compound & space group & system & functional & remark & result \\
\hline
the gas-phase oxidative addition RhCp + H2O → RhHCp(OH) & - & - & r²SCAN-D4//ωB97X-D3(BJ) & the same calculation in ωB97M-V missed its lab check on activation energies & ΔH‡ (298 K, triplet path, vs. separated reactants) -7.2 kJ mol⁻¹ \\
Sc–Ru pair (neutral atoms, isolated) & - & lowest electronic state found, classical scattering, repulsive part of the potential, vs. center-of-mass energy & scalar-relativistic PBE0 & not checked against measurements & transport cross-section σ$_{tr}$ at E = 100 eV 3.62 Å²; transport cross-section σ$_{tr}$ at E = 300 eV 2.36 Å²; transport cross-section σ$_{tr}$ at E = 1000 eV 1.33 Å²; transport cross-section σ$_{tr}$ at E = 3000 eV 0.670 Å² \\
reaction Ir(EtCp)(cod)* → Ir(cod)* + (EtCp)* on Ir(111) precovered with 5.6 NH per nm² & - & 1.61 nm² cell, cod: 1,5-cyclooctadiene & optB88-vdW//rev-vdW-DF2 & the same calculation in rev-vdW-DF2 missed its lab check on clean surfaces' barriers; the layer has a lower arrangement that the search missed; the layer rearranges into a higher form than its reference, and a lower one may exist; the search may have missed a lower arrangement of the layer; the path may rise further; only an estimate, as no saddle converged & activation energy from the adsorbed reactant 2.05 eV; TS energy vs. gas-phase reactant 0.68 eV \\
GaAs (F-43m) with Ge on 3.7% of the As sites (8.1×10²⁰ cm⁻³) & - & periodic array of neutral dopants, at the undoped r2SCAN lattice, no spin-orbit coupling & LAK on r²SCAN geometries & not checked against measurements & position of the L conduction-band minimum relative to E$_{c}$ before doping 0.272 eV; L-valley energy relative to the conduction band edge (doped minus undoped) -0.007 eV \\
Sc2Ir & Fd-3m & r2SCAN structure & r²SCAN + Boltzmann transport with a constant relaxation time & this method missed its lab check on Hall coefficients for a constant mean free path & ordinary low-field Hall coefficient R$_{H}$ at 295 K (negative for electrons) -10.3 ×10⁻¹⁰ m³/C \\
short-circuited Cu(001)/PbZr$_{0.5}$Ti$_{0.5}$O$_{3}$(001)/Cu(001) capacitor with a tetragonal P4mm film & - & 17 cation planes thick, ending in (Zr,Ti)O2, ordered alloy, fcc Cu strained to fit the film, abrupt single-domain model, planes counted from the interface that the polarization points away from & r²SCAN+rVV10 & not checked against measurements & average Bader charge of the cations in cation plane 1 2.39 e; average Bader charge of the cations in cation plane 2 1.41 e; average Bader charge of the cations in cation plane 3 2.47 e; average Bader charge of the cations in cation plane 4 1.40 e; average Bader charge of the cations in cation plane 5 2.47 e; average Bader charge of the cations in cation plane 6 1.40 e \\
bare Cu(111) slab & - & C atom (in CO; bonded to O, and to 3 Cu of the surface) of the adsorbed product of the step Mo(CO)6 → Mo(CO)5* + CO*, coverage 1.14 × 10¹⁴ cm⁻² & r²SCAN on r²SCAN+rVV10 geometries & the product may have lower forms & Q$_{Bader}$ of C (ground state) 0.72 e; Bader atomic charge q(C) in the core-hole final state, hole charge counted 0.03 e; ΔN$_{Bader}$ of the adsorbate (core-hole state minus ground state, overestimates charge transfer) 1.17 \\
PZT 50/50 & R3m, rhombohedral & vanadium on the zirconium site & HSE06 hybrid DFT & this method missed its lab check on levels & E$_{ZPL}$ (electron capture, initial charge +1) 2.13 eV; Franck-Condon shift d$_{FC}$ for capture of an electron by a center of charge +1 1.23 eV; mean phonon energy E$_{ph}$ for capture of an electron by the +1 charge state 85 meV; classical barrier for nonradiative electron capture in the +1 charge state 0.17 eV; PL band maximum ħω_max for radiative capture of a CBM electron in charge state +1 0.91 eV; PL band width W(300 K) for electron capture by the +1 state 0.79 eV \\
α-cristobalite SiO2(101) with 4.9 single silanols per nm² & - & etch step (*NH)(*O)2SiF + HF(g) + NH3(g) → (*NH)(*O)SiF2 + *OH + NH3(g) (HF breaking the Si-O back bond, with NH3 as the proton's relay; NH in place of one of the site's O neighbours), 1.63 nm² cell & HSE06-D3(BJ)//r²SCAN+rVV10 with a ωB97M-V cluster correction & r2SCAN+rVV10 missed its lab check on barriers; a barrierless path may exist; a lower adsorbed state, with the proton already passed, may exist; the saddle may be that of another motion & intrinsic activation barrier (referenced to the adsorbed reactants) 1.05 eV \\
thin melt-and-quench Al$_{2}$O$_{3}$ overlayer on the (110) surface of Os$_{2}$Al$_{3}$-type Ru$_{2}$Al$_{3}$ & - & 51 atoms/nm² layer, averaged over 2 samples, 155 Å² surface cell & PBEsol + Boltzmann transport & the same calculation in r2SCAN missed its lab check on pure metals; a learned potential made the layer & complement of the specularity parameter, 1 - p (0 for specular scattering) 0.854; current-direction-averaged slope of film resistivity versus inverse thickness per surface, thick-film limit 42.29 μΩ cm nm; Δρ·d per surface, thick-film limit, I ∥ [1-10] 29.40 μΩ cm nm; Δρ·d per surface, thick-film limit, I ∥ [001] 55.19 μΩ cm nm \\
amorphous HfO2 on amorphous In3GaZn2O8 & - & Zn atom (bonded to 4 O at 2.04 to 2.13 Å; 1.9 Å from the defect's centre; 1.6 Å into the amorphous In3GaZn2O8 from the interface) at an O vacancy (charge 0; 1.6 Å into the amorphous In3GaZn2O8 from the interface) in a stack & PBEsol ΔSCF on HSE06 geometries & atoms' shifts narrowly missed their lab check; one small model of the interface & XPS binding-energy shift of Zn 2p from the same atom's defect-free value 0.01 eV; Zn 2p chemical shift due to initial-state effects, relative to the same atom in the defect-free system 0.70 eV; contribution of final-state screening to the zinc 2p XPS shift compared with the same atom without the defect -0.69 eV \\
NiAl & Pm-3m & Al vacancy & r2SCAN meta-GGA & not checked against measurements; its lowest form is Ni vacancy plus Ni on Al's site & E$_{bind}$ (Ni vacancy and Ni on Al's site, positive means attraction) 0.06 eV \\